triclinic Ag4Ta2AsPO12 (space group P1)
functional: DFT-PBEsol
shear modulus (Hill average): 23.09 GPa
Young's modulus (Hill average): 62.08 GPa
highest zone-centre vibration of the computed cell: 1025 cm⁻¹
energy of mixing from Ag2TaAsO6 and Ag2TaPO6 in the P-1 structure: 2.508 meV/atom
Poisson's ratio (Hill average): 0.344
longitudinal speed of sound in a polycrystal: 3.873 km/s

PoAlGaS4 (space group I-4)
functional: PET-MAD-S 1.6 (machine-learned potential)
shear modulus (Hill average): 21.11 GPa
Young's modulus (Hill average): 48.57 GPa
highest zone-centre vibration of the computed cell: 473.6 cm⁻¹
Poisson's ratio (Hill average): 0.150
longitudinal speed of sound in a polycrystal: 3.494 km/s
transverse speed of sound in a polycrystal: 2.241 km/s

hexagonal indium scandium oxide InScO3 (space group P63/mmc), fixed InGaO3 cell
functional: PET-OMAD-S (machine-learned potential)
shear modulus (Hill average): 64.47 GPa
Young's modulus (Hill average): 177.7 GPa
elastic constant C11: 354.1 GPa
elastic constant C12: 258.7 GPa
elastic constant C13: 156.0 GPa
elastic constant C33: 351.9 GPa

TlMgAlCl6 (space group P312)
functional: vdW-DF2
shear modulus (Hill average): 9.80 GPa
Young's modulus (Hill average): 25.78 GPa
elastic constant C11: 49.09 GPa
elastic constant C12: 22.00 GPa
elastic constant C13: 16.43 GPa

Ti2CuAl3 (space group R-3m)
functional: EAM (force field)
remark: doubtful: it relaxed to a cell whose proportions differ from the given one's by over 8%
shear modulus (Hill average): 24.82 GPa
Young's modulus (Hill average): 66.37 GPa
elastic constant C11: 101.0 GPa
elastic constant C12: 50.62 GPa
elastic constant C13: 52.84 GPa
elastic constant C33: 96.01 GPa

monoclinic Mg2Zn3S2SeTe2 (space group Cm)
functional: PET-OMat-S (machine-learned potential)
shear modulus (Hill average): 22.07 GPa
Young's modulus (Hill average): 57.44 GPa
highest zone-centre vibration of the computed cell: 339.2 cm⁻¹
energy of mixing from Zn5S2SeTe2 and Mg5S2SeTe2 in the Cm structure: 21.54 meV/atom
Poisson's ratio (Hill average): 0.301
longitudinal speed of sound in a polycrystal: 4.327 km/s

tetragonal intermetallic RuRh2Ag (space group P4/mmm)
functional: MACE-MPA-0 (machine-learned potential)
shear modulus (Hill average): 86.40 GPa
Young's modulus (Hill average): 224.2 GPa
elastic constant C11: 369.3 GPa
elastic constant C12: 77.66 GPa
elastic constant C13: 133.1 GPa
elastic constant C33: 245.5 GPa

Ni5Au (space group P4/mmm)
functional: EAM (force field)
shear modulus (Hill average): 54.88 GPa
Young's modulus (Hill average): 146.8 GPa
elastic constant C11: 245.1 GPa
elastic constant C12: 87.52 GPa
elastic constant C13: 131.6 GPa
elastic constant C33: 172.2 GPa

Y2ZnIn (space group Amm2)
functional: PET-MAD-S 1.6 (machine-learned potential)
shear modulus (Hill average): 28.07 GPa
Young's modulus (Hill average): 72.61 GPa
Poisson's ratio (Hill average): 0.293
longitudinal speed of sound in a polycrystal: 4.085 km/s
transverse speed of sound in a polycrystal: 2.208 km/s
elastic Debye temperature: 248.3 K

tetragonal barium titanium nitride BaTiN2 (space group I-42d)
functional: PET-MAD-S 1.6 (machine-learned potential)
shear modulus (Hill average): 27.39 GPa
Young's modulus (Hill average): 75.35 GPa
elastic constant C11: 200.1 GPa
elastic constant C12: 68.32 GPa
elastic constant C13: 82.05 GPa
elastic constant C33: 98.90 GPa

trigonal magnesium tin nitride MgSnN2 (space group P3m1)
functional: DFT (LDA)
shear modulus (Hill average): 60.01 GPa
Young's modulus (Hill average): 156.2 GPa
elastic constant C11: 231.0 GPa
elastic constant C12: 100.8 GPa
elastic constant C13: 77.93 GPa
elastic constant C33: 209.6 GPa

orthorhombic Ga2B3P5 (space group Imm2)
functional: DFT-PBEsol
shear modulus (Hill average): 93.49 GPa
Young's modulus (Hill average): 223.6 GPa
Poisson's ratio (Hill average): 0.196
Vickers hardness (empirical estimate): 14.12 GPa
longitudinal speed of sound in a polycrystal: 8.130 km/s
transverse speed of sound in a polycrystal: 5.000 km/s

PdCuPO (space group P4/nmm)
functional: MACE-MPA-0 (machine-learned potential)
shear modulus (Hill average): 31.76 GPa
Young's modulus (Hill average): 85.86 GPa
elastic constant C11: 165.2 GPa
elastic constant C12: 97.13 GPa
elastic constant C13: 65.44 GPa
elastic constant C33: 113.1 GPa

tetragonal magnesium cadmium selenide MgCd4Se5 (space group I-4)
functional: PET-OMAD-S+D3(BJ) (machine-learned potential)
shear modulus (Hill average): 12.83 GPa
Young's modulus (Hill average): 35.71 GPa
elastic constant C11: 68.58 GPa
elastic constant C12: 45.88 GPa
elastic constant C13: 50.28 GPa
elastic constant C33: 63.68 GPa

triclinic AgAuHgSiSeTe3 (space group P1)
functional: DFT-PBEsol
shear modulus (Hill average): 11.97 GPa
Young's modulus (Hill average): 32.34 GPa
Poisson's ratio (Hill average): 0.351
longitudinal speed of sound in a polycrystal: 2.691 km/s
transverse speed of sound in a polycrystal: 1.289 km/s
elastic Debye temperature: 141.0 K

Cd2SbI (space group I-42d)
functional: PET-MAD-S 1.6 (machine-learned potential)
shear modulus (Hill average): 7.37 GPa
Young's modulus (Hill average): 20.18 GPa
elastic constant C11: 28.83 GPa
elastic constant C12: 22.84 GPa
elastic constant C13: 22.48 GPa
elastic constant C33: 39.60 GPa

monoclinic barium lithium silver phosphide Ba2LiAgP2 (space group C2/m)
functional: MACE-MPA-0 (machine-learned potential)
shear modulus (Hill average): 28.05 GPa
Young's modulus (Hill average): 70.25 GPa
highest zone-centre vibration of the computed cell: 322.7 cm⁻¹
energy of mixing from BaAgP and BaLiP in the P63/mmc structure: -2.118 meV/atom
Poisson's ratio (Hill average): 0.252
longitudinal speed of sound in a polycrystal: 4.193 km/s

tetragonal intermetallic HfCo2Cu (space group P4/mmm)
functional: MACE-MPA-0 (machine-learned potential)
shear modulus (Hill average): 83.97 GPa
Young's modulus (Hill average): 218.1 GPa
elastic constant C11: 253.2 GPa
elastic constant C12: 113.9 GPa
elastic constant C13: 156.7 GPa
elastic constant C33: 282.4 GPa

tetragonal Ca3BiBrCl2 (space group P4/mmm)
functional: PET-OMAD-S (machine-learned potential)
shear modulus (Hill average): 20.67 GPa
Young's modulus (Hill average): 51.39 GPa
elastic constant C11: 77.45 GPa
elastic constant C12: 9.97 GPa
elastic constant C13: 10.93 GPa
elastic constant C33: 81.52 GPa

monoclinic Sc2InAlGa2N6 (space group Pm)
functional: SevenNet-l3i5 (machine-learned potential)
shear modulus (Hill average): 69.23 GPa
Young's modulus (Hill average): 178.6 GPa
highest zone-centre vibration of the computed cell: 648.4 cm⁻¹
energy of mixing from Sc2InGa3N6 and Sc2InAl3N6 in the Pm structure: 2.802 meV/atom
Poisson's ratio (Hill average): 0.290
longitudinal speed of sound in a polycrystal: 6.341 km/s

monoclinic Cu2In2STe3 (space group C2)
functional: MACE-MPA-0 (machine-learned potential)
shear modulus (Hill average): 18.55 GPa
Young's modulus (Hill average): 49.23 GPa
Poisson's ratio (Hill average): 0.327
longitudinal speed of sound in a polycrystal: 3.598 km/s
transverse speed of sound in a polycrystal: 1.825 km/s
elastic Debye temperature: 198.8 K

cubic BaSrZrPdO6 (space group F-43m)
functional: MACE-MPA-0+D3(BJ) (machine-learned potential)
shear modulus (Hill average): 71.95 GPa
Young's modulus (Hill average): 185.0 GPa
highest zone-centre vibration of the computed cell: 703.2 cm⁻¹
Poisson's ratio (Hill average): 0.285
longitudinal speed of sound in a polycrystal: 6.170 km/s
transverse speed of sound in a polycrystal: 3.381 km/s

monoclinic tin cadmium sulfide Sn5CdS6 (space group C2/m)
functional: PET-OMAD-S (machine-learned potential)
shear modulus (Hill average): 21.44 GPa
Young's modulus (Hill average): 57.40 GPa
Poisson's ratio (Hill average): 0.338
longitudinal speed of sound in a polycrystal: 4.032 km/s
transverse speed of sound in a polycrystal: 1.992 km/s
elastic Debye temperature: 234.1 K

orthorhombic intermetallic V2Pt (space group Fmmm)
functional: PET-MAD-S 1.6 (machine-learned potential)
shear modulus (Hill average): 61.54 GPa
Young's modulus (Hill average): 169.1 GPa
Poisson's ratio (Hill average): 0.374
longitudinal speed of sound in a polycrystal: 5.089 km/s
transverse speed of sound in a polycrystal: 2.283 km/s
elastic Debye temperature: 318.7 K

tetragonal AgGaGeSe4 (space group I-4)
functional: PET-OMat-S (machine-learned potential)
shear modulus (Hill average): 17.10 GPa
Young's modulus (Hill average): 43.04 GPa
elastic constant C11: 43.44 GPa
elastic constant C12: 19.06 GPa
elastic constant C13: 24.40 GPa
elastic constant C33: 45.75 GPa

tetragonal sodium calcium phosphide NaCaP (space group P4/nmm)
functional: PET-MAD-S 1.6 (machine-learned potential)
shear modulus (Hill average): 29.24 GPa
Young's modulus (Hill average): 71.33 GPa
elastic constant C11: 84.35 GPa
elastic constant C12: 15.93 GPa
elastic constant C13: 24.55 GPa
elastic constant C33: 83.05 GPa

tetragonal intermetallic V3W5 (space group P4/mmm)
functional: MACE-MPA-0 (machine-learned potential)
shear modulus (Hill average): 97.85 GPa
Young's modulus (Hill average): 265.5 GPa
elastic constant C11: 484.7 GPa
elastic constant C12: 207.1 GPa
elastic constant C13: 222.5 GPa
elastic constant C33: 503.1 GPa

monoclinic SnSiGe2S4Se4 (space group C2/m)
functional: r2SCAN+D3(BJ)
shear modulus (Hill average): 23.76 GPa
Young's modulus (Hill average): 59.17 GPa
highest zone-centre vibration of the computed cell: 463.7 cm⁻¹
energy of mixing from SnGeS2Se2 and SiGeS2Se2 in the P-3m1 structure: 8.312 meV/atom
Poisson's ratio (Hill average): 0.245

rhombohedral cesium bromide CsBr (space group R3m)
functional: DFT-PBEsol
shear modulus (Hill average): 5.19 GPa
Young's modulus (Hill average): 13.66 GPa
energy relative to the CsCl type structure: 11.88 meV/atom
Poisson's ratio (Hill average): 0.316
longitudinal speed of sound in a polycrystal: 2.248 km/s
measured: CsBr (CsCl structure, Pm-3m): longitudinal speed of sound 2.464 km/s (polycrystal, derived from elastic constants and density, VRH average); CsBr (Pm-3m): shear modulus 9 GPa (polycrystal, 260 K, Hill average computed from single-crystal elastic constants), Young's modulus 22.3 GPa (polycrystal, 300 K, Hill average computed from single-crystal elastic constants), Poisson's ratio 0.266 (polycrystal, 293 K, Hill average computed from single-crystal elastic constants)

TaSiC2 (space group P63mc)
functional: SevenNet-l3i5 (machine-learned potential)
shear modulus (Hill average): 67.07 GPa
Young's modulus (Hill average): 179.3 GPa
elastic constant C11: 305.2 GPa
elastic constant C12: 123.8 GPa
elastic constant C13: 123.3 GPa
elastic constant C33: 294.4 GPa

monoclinic CsTaOBr4 (space group C2)
functional: DFT-PBEsol
shear modulus (Hill average): 8.32 GPa
Young's modulus (Hill average): 20.06 GPa
highest zone-centre vibration of the computed cell: 533.9 cm⁻¹
Poisson's ratio (Hill average): 0.205
longitudinal speed of sound in a polycrystal: 2.086 km/s
transverse speed of sound in a polycrystal: 1.270 km/s

Zr3ZnPtNiAl3 (space group P-6)
functional: MACE-MPA-0 (machine-learned potential)
shear modulus (Hill average): 51.95 GPa
Young's modulus (Hill average): 137.0 GPa
elastic constant C11: 180.6 GPa
elastic constant C12: 82.14 GPa
elastic constant C13: 109.8 GPa
elastic constant C33: 168.2 GPa